low-density amorphous InGaZnO₄ (4.75 g/cm³), O atom (bonded to 3 In and 1 Ga; to 2 In, 1 Ga and 1 Zn without the defect; 3.57 Å from the defect) at an O vacancy (charge 0; the missing O was bonded to 2 In and 1 Zn; nearest metals In at 1.8 Å, Zn at 2.2 Å, In at 2.5 Å, Ga at 3.3 Å and In at 3.6 Å)
functional: LAK on r2SCAN geometries
remark: such values missed their lab check; a learned potential made the glass; includes a lasting rearrangement of the glass
C_Q (e²qQ/h) of ¹⁷O: 2.42 MHz